formula & case & functional & remark & principal ²⁹Si hyperfine value (smallest in size) [MHz] & principal ²⁹Si hyperfine value (middle in size) [MHz] & principal ²⁹Si hyperfine value (largest in size) [MHz] \\
\hline
silicon & antimony–vacancy pair (E center) (Sb$_{\mathrm{Si}}$–Va$_{\mathrm{Si}}$), charge 0, spin 1/2, about Cs symmetry, nucleus: Si with 4 Si at 2.34 to 2.38 Å, 5.92 Å from the atom with the most spin, mean of 2 alike & HSE06 & the ground state is unsure; the isotropic part lacks core polarization & -9.47 & -9.58 & -17.8 \\